PBEsol ΔSCF on HSE06 geometries run on orthorhombic Hf0.5Zr0.5O2(100)/amorphous SiO2 stack, Zr atom (bonded to 1 H at 2.03 Å and 6 O at 2.07 to 2.50 Å; bonded to the added H; 1.4 Å into the orthorhombic Hf0.5Zr0.5O2 from the interface) at an O vacancy with added 2 H (charge +2; 0.7 Å into the amorphous SiO2 from the interface) in a stack (remark: atoms' shifts narrowly missed their lab check; one small model of the interface; the alloy is an ordered stand-in; includes a wider rearrangement of the stack) finished: Zr 3d BE shift vs. the same atom without the defect = 0.41 eV, Zr 3d initial-state shift referenced to the same atom without the defect = 0.54 eV, Zr 3d chemical shift due to final-state effects, relative to the same atom in the defect-free system = -0.13 eV
HSE06-D3(BJ)//r2SCAN+rVV10 run on NiF2(110), reaction Ni* + 2 F* + 2 C2H6(g) → Ni vacancy + Ni(C2H5)2(g) + 2 HF(g) at a top Ni atom (originally bonded to 5 F), 1.20 nm² cell (remark: r2SCAN+rVV10 missed its lab check on which materials etch) finished: overall energy of reaction per atom etched = 7.34 eV
DFT-HSE06 run on hexagonal La2O3 in P-3m1, Y on La's site next to Zr on La's site, charge 0, spin 1/2, about Cs symmetry (remark: this charge is never the stable one) finished: total spin population on the La atoms = 0.35 electrons, total spin population on the O atoms = 0.47 electrons, total spin population on the Y atoms = 0.00 electrons, total spin population on the Zr atoms = 0.18 electrons
HSE06 on r2SCAN+rVV10 geometries run on held-flat layered hexagonal AlN with 6.25% O substituting on the anion sublattice and 2.08% charge-compensating vacancies on the cation sublattice, clamped to the wurtzite phase's (0001) plane at +3% biaxial strain, Al47N45O3 cell (remark: not checked against measurements) finished: energy above the wurtzite film = 195.2 meV per formula unit
DFT-HSE06 run on regular Al-O bond near the interface of Al2O3 on Si(001), 1.8 Å into the amorphous Al2O3 from interface 1, the upper (001) face of Si against Al2O3, total charge 0, reaction: Al-O + H2 → Al-H + H-O (remark: one path at one site in one model; not checked against measurements) finished: energy barrier from the initial state to the transition state = 1.38 eV, reverse activation energy = 0.56 eV, energy change of the reaction (products minus reactants) = 0.81 eV
binary-encounter-Bethe (BEB) theory on G0W0 levels//ωB97X-D3(BJ) run on gaseous SiH3(OiPr), name: isopropoxysilane (remark: not checked against measurements) finished: total electron impact ionisation cross-section at 100 eV = 14.1 Å², total electron impact ionisation cross-section at 200 eV = 11.1 Å², total electron impact ionisation cross-section at 500 eV = 6.50 Å², total electron impact ionisation cross-section at 1000 eV = 3.93 Å²
RPBE//rev-vdW-DF2 run on CH2CH2OH on (111)-oriented iridium with a preadsorbed MeCp density of 1.9 × 10¹⁴ cm⁻², A = 1.61 nm² (remark: the same calculation in rev-vdW-DF2 missed its lab check on clean surfaces; the clean surface's cell may differ in width) finished: shift in adsorption energy vs. the clean surface (positive if weaker) = 0.38 eV
HISS run on HfO2 in Pca21, N on O's site, on the O site with 4 Hf neighbours at a mean 2.18 Å, net spin 0 μB at charge +5 and 1 μB at charge +4, in a metastable form at charge +4 (remark: it has rearranged away from the named sites; one charge is never the lowest (negative U); an unsure charge correction; a lower structure may be missing; such values missed their lab check) finished: photoluminescence linewidth at 0 K for recombination of a conduction-band electron with the defect in charge state +5 = 0.43 eV, photoluminescence linewidth at 0 K for recombination of a valence-band hole with the defect in charge state +4 = 0.49 eV
PBEsol on HSE06 geometries run on zinc-blende Si0.5Ge0.5, manganese interstitial (Mn(i)), an ordered alloy, charge +1, spin 2, about C3v symmetry, nucleus: Si with 1 Mn at 2.40 Å and 4 Ge at 2.40 to 2.47 Å, 2.4 Å from the atom with the most spin finished: spin density integrated over the atom's Voronoi cell = 0.051 electrons
r2SCAN+rVV10 run on supported Zn_2 cluster on bare RuAl(110), unreacted with the surface (remark: this method missed its lab check; the program warned about an electronic state; the slab's magnetism may be an artefact) finished: energy difference between heaped or upright and flat-lying structures (former minus latter) = 1.66 eV
BEEF-vdW on rev-vdW-DF2 geometries run on bare (1-102)-oriented α-Al2O3 substrate, ordered monolayer of the amine C6H7N (R-NH2 → RNH2*, R = phenyl), areal density 2.74 nm⁻², 2-molecule supercell (remark: this kind of calculation missed its lab check; such changes were mostly too negative) finished: work function shift ΔΦ on coating (vacuum-level step, excluding band bending) = -1.52 eV
CCSD(T)//ωB97X-D3(BJ) run on gas-phase reaction Ta(CH3)2(NH2)Cl2 + NH3 → Ta(CH3)(NH2)2Cl2 + CH4 (remark: the same calculation in ωB97M-V missed its lab check on transition metals' reaction enthalpies) finished: enthalpy change of the reaction at 298 K = -109.5 kJ mol⁻¹
DFT (LDA) run on perovskite (BaTiO3)_8 containing 6 Ba-site Nd and 6 Ti-site Al, one quasi-random cell, stress-free, space group Ama2, pseudocubic axes a ≤ b ≤ c, single domain at 0 K and fixed strain (remark: the same calculation in r2SCAN+rVV10 missed its lab check) finished: smallest principal value of the zero-frequency dielectric tensor = 28.8, intermediate principal component of the diagonalized static dielectric tensor = 31.9, largest principal static dielectric constant = 34.0
ωB97M-V//r2SCAN+rVV10 run on otherwise clean GaAs(111)A-2×2, reaction H2(g) + Cl* → H* + HCl(g) (exchange with a surface group; the molecule's H atom bonds to the surface group's Cl atom, and the rest of the molecule stays on the surface) at a surface Ga atom, a neighbouring As bears H, 1.66 nm² cell (remark: not checked against measurements) finished: energy of adsorption before reaction, with negative values for bound states = -0.11 eV, ΔE_rxn from the separated reactants to the separated products = 1.16 eV, reaction energy ΔE, separated reactants → adsorbed products (before desorption) = 0.84 eV, energy required to desorb the gaseous product = 0.32 eV
r2SCAN+rVV10 run on (0001) face of β-Si3N4 bearing 6.0 NH2 and 6.0 NH per 100 Å², reaction N-H* + Zr(OMe)4 → N-Zr(OMe)3* + MeOH (first ligand exchange), simulation cell of area 1.50 nm² finished: energy of the slab's highest occupied state with respect to vacuum after reaction and desorption of any gaseous byproduct = -4.18 eV, vacuum-aligned lowest empty level of the slab after reaction and purge of any gaseous product = -0.57 eV, change in outward dipole moment per cell from the pre-reaction to the post-reaction surface (any gaseous product removed) = 0.05 e Å
DFT-HSE06 run on cubic Y2O3, vanadium substitutional on yttrium, 6-fold O-coordinated Y site, mean distance 2.28 Å, total magnetic moment 0 μB for q = +2 and 1 μB for q = +1 (remark: from an extrapolated curve; such barriers missed their lab check, and real ones can be far lower) finished: classical electron capture barrier at charge +2 from the configuration coordinate diagram = 0.95 eV
PBEsol on HSE06 geometries run on wurtzite AlN in P6_3mc, silicon-titanium pair (Si(Al)–Ti(Al)), charge -1, spin 3/2, about C1 symmetry, nucleus: Al with 4 N at 1.89 to 1.96 Å, 2.87 Å from the atom with the most spin (remark: the isotropic part lacks core polarization) finished: isotropic component of the aluminum-27 hyperfine interaction = 15.6 MHz, ²⁷Al anisotropic hyperfine constant b (A∥ = a + 2b) = 3.48 MHz
DFT-HSE06 run on Ga vacancy with added H near the interface of SiO2 on the polar faces of GaN, 3.3 Å deep in GaN, interface 1, Ga-face (0001) GaN/SiO2 (remark: one site in one model; the defect moves or rebonds away from this site; not checked against measurements) finished: energy released on binding a free H atom, with the defect in charge state +3 both before and after = 3.63 eV, energy released on binding a free H atom, with the defect in charge state +2 both before and after = 3.59 eV
PBEsol on HSE06 geometries run on ordered Hf0.5Zr0.5O2 in Pc, fluorine-tantalum pair (F(O)–Ta(Hf)), polar orthorhombic phase, Hf and Zr in alternate (001) planes, charge -1, spin 1/2, on the O site with 2 Hf and 2 Zr at a mean 2.19 Å, about C1 symmetry, nucleus: Ta with 6 O at 1.99 to 2.42 Å and 1 Zr at 2.91 Å, part of the defect and with the most spin (remark: transition-metal guests' couplings missed their lab check; this charge is never the stable one; the orbital term is left out, and may be large; the isotropic part lacks core polarization) finished: dipolar hyperfine coupling constant of ¹⁸¹Ta (T in A∥ = a_iso + 2T) = 44.4 MHz
r2SCAN on HSE06 geometries run on wurtzite GaN in P63mc, Sc on Ga's site next to interstitial N, charge +1, spin 1, about Cs symmetry, nucleus: N with 4 Ga at 1.90 to 1.96 Å, 2.82 Å from the atom with the most spin, mean of 2 alike (remark: in a test radical the isotropic part was over 25% off the all-electron value) finished: isotropic ¹⁴N hfcc = 4.11 MHz, dipolar hyperfine coupling T of ¹⁴N (A∥ = A_iso + 2T) = 0.99 MHz
HSE06 on r2SCAN geometries run on amorphous In-Zn oxide (In:Zn = 1:2), O atom (bonded to 1 In and 3 Zn; 3.71 Å from the defect) at interstitial H (charge -1; as H on metal; nearest metals Zn at 1.7 Å, In at 2.0 Å, Zn at 2.7 Å, In at 2.8 Å and Zn at 2.9 Å) (remark: such values missed their lab check; a learned potential made the glass; usually not the lowest form at this charge; includes a lasting rearrangement of the glass) finished: nuclear quadrupole coupling constant C_Q of ¹⁷O = 3.69 MHz
HSE06+D3(BJ) run on an O vacancy with added 2 F near the interface of amorphous Al2O3 on monolayer WSe2, 1.7 Å into the amorphous Al2O3 from interface 1 (remark: one site in one model; not checked against measurements) finished: passivation reaction energy (negative = exothermic) with F2 molecules as the reservoir, E_F at mid-gap of monolayer WSe2 = -9.76 eV, passivation reaction energy (negative if exothermic) from 2 HF, releasing H2 (Fermi level at mid-gap of monolayer WSe2) = -3.95 eV
ωB97M-V//ωB97X-D3(BJ) run on post-reaction complex of the ligand exchange Ti(CH3)Cl3 + Zn(C2H5)2 → Ti(C2H5)(CH3)Cl2 + Zn(C2H5)Cl in the gas phase, spin multiplicity 1 (remark: not checked against measurements) finished: H(298 K) − ΣH(free reactants, 298 K) = -50.7 kJ mol⁻¹
DFT (LDA) run on sulfur-substituted monoclinic HfO2, space group P21/c, with S on 1.56% of anion sites, variable-cell relaxation to zero stress, Hf32O63S supercell (remark: not checked against measurements) finished: relative energy (polar Pca2_1 phase = 0) = -51.5 meV per formula unit
ωB97M-V/SMD//B3LYP-D4 run on Si-Si back-bond oxidation of edge SiH2-Si on an H-saturated Si10 cluster mimicking a (100) silicon face, by H2O2 and F⁻ in water, +3 explicit H2O, [preassociated etchant] = 1 M, stepwise oxidation (remark: this method missed its lab check) finished: free energy of the pre-reaction complex with respect to the isolated reactants at 25 °C = 22.4 kJ mol⁻¹, Gibbs activation energy ΔG‡ of TS1 measured from the separate reactants (2 H transfers with formation of the Si-O bond, 25 °C) = 73.3 kJ mol⁻¹, Gibbs free energy of the intermediate (adduct) relative to the separated reactants at 25 °C = 67.9 kJ mol⁻¹, free energy of the second transition state (Si–O bond forming, Si–Si and O–O bonds breaking, hydrogen transfer) with respect to the isolated reactants at 25 °C = 97.9 kJ mol⁻¹, G_rel of the product complex (25 °C, reference: infinitely separated reactants) = -461.9 kJ mol⁻¹
DFT-HSE06 run on S_Se point defect in unsupported puckered 2D GeSe finished: charge state with the lowest formation energy at midgap E_F = 0.00 e, exclusively stable charge state = 0.00 e
HSE06 ΔSCF run on Si(001)/SiO2/Hf0.5Zr0.5O2 stack, Zr atom (bonded to 6 O at 1.96 to 2.35 Å; 2.0 Å from the defect's centre; 0.3 Å into the amorphous SiO2 from the SiO2/Hf0.5Zr0.5O2 interface nearest the channel's lower face) at an O vacancy (charge 0; 0.1 Å into the amorphous SiO2 from the SiO2/Hf0.5Zr0.5O2 interface nearest the channel's lower face) in a stack (remark: atoms' shifts narrowly missed their lab check; one small model of the interface; a final state kept from drawing electrons into an empty level; includes this model's interface dipole) finished: E_B − ⟨E_B⟩ for Zr 3d (average taken inside the amorphous Hf0.5Zr0.5O2 without the defect) = -1.11 eV
HSE06 ΔSCF on r2SCAN geometries run on zinc-blende BN, silicon-silicon pair (Si(B)–Si(B)), charge 0, atom: Si with 4 N at 1.71 to 1.81 Å and 1 Si at 2.18 Å, part of the defect (remark: such values missed their lab check; the frozen core may make Si's shifts 10 to 20% too large) finished: Si 2p core-level binding energy shift relative to substitutional Si on the B site in charge state +1 = -2.41 eV
r2SCAN+rVV10 + harmonic transition-state theory on rescaled r2SCAN geometries and vibrations run on Ta2C in P-3m1, nitrogen diffusing interstitially, slowest direction, parallel to [001] (remark: not checked against measurements; one saddle of the network is mostly a move of host atoms, with an assumed prefactor) finished: base-10 logarithm of the diffusivity D (m²/s) at 100 °C = -59.8, base-10 logarithm of the diffusivity D (m²/s) at 400 °C = -35.5, base-10 logarithm of the diffusivity D (m²/s) at 800 °C = -24.3, diffusion activation energy Q (from the slope of the Arrhenius plot at 400 °C) = 4.03 eV, log₁₀ of the diffusivity prefactor in m²/s at 400 °C = -5.4
HSE06 on r2SCAN geometries run on amorphous In-Ga mixed oxide with a molar In-to-Ga ratio of 2:1, Ga atom (bonded to 5 O; 2.93 Å from the defect) at interstitial H (charge -1; as H on metal; nearest metals In at 1.8 Å, Ga at 2.5 Å, Ga at 2.8 Å, Ga at 2.9 Å and Ga at 3.0 Å) (remark: such values missed their lab check; a learned potential made the glass; usually not the lowest form at this charge; includes a lasting rearrangement of the glass) finished: ⁷¹Ga C_Q = 24.7 MHz
rev-vdW-DF2 run on HCl adsorbed on Al/Rh-terminated RhAl(110) precovered with 8.9 O per nm², 1.01 nm² cell (remark: the surface itself rearranges; an adsorbed state may be short-lived; only a state on top of the layer, and a chemisorbed one may have been missed; may include a further rebuilding of the surface) finished: net charge of the adsorbed species by Bader analysis = -0.02 e, work function shift upon adsorption = 0.16 eV, highest harmonic wavenumber of the adsorbate = 2321 cm^-1
r2SCAN ΔSCF run on amorphous In-Zn mixed oxide with a molar In-to-Zn ratio of 2:1, Zn atom (neighbours O at 1.93, 1.99, 1.99 and 2.06 Å; nearest metal Zn at 2.92 Å; 2.44 Å from the defect) at interstitial H (charge +1; as a hydroxyl; nearest metals Zn at 2.4 Å, Zn at 2.6 Å, In at 2.7 Å, In at 2.9 Å and In at 2.9 Å) (remark: not checked against measurements; a learned potential made the glass; without the cell's charged background, about 0.2 eV higher per unit of positive charge) finished: Zn 2p core-level binding energy shift relative to the Zn average in the defect-free film = 0.73 eV